Computed values

Calculations on Gd2IrIn8 in P4/mmm with DFT-r2SCAN yield a max. atomic moment of 7.19 μB, a volume magnetization μ0M of 0.00 T, a magnitude of the spin polarisation P at the Fermi energy of 0.0 % and a ferromagnetic stabilization energy relative to the lowest competing magnetic order of -29 meV per magnetic atom.
Calculations on Li4CaEuPb2 in R-3m with r2SCAN+rVV10 (remark: the magnetic order is undecided) yield a max. atomic moment of 6.91 μB, a volume magnetization μ0M of 0.00 T, a magnitude of the spin polarisation P at the Fermi energy of 0.0 % and a ferromagnetic stabilization energy relative to the lowest competing magnetic order of 0.0 meV per magnetic atom.